DFT results

Cu2GeO3 in Imm2, No. 44 by DFT-r2SCAN => closest Ge–O contact distance 1.75 Å, closest Cu–O contact distance 1.94 Å
GaAg2BO4 in I-4, No. 82 by DFT-r2SCAN => closest B–O contact distance 1.49 Å, closest Ga–O contact distance 1.85 Å, closest Ag–O contact distance 2.35 Å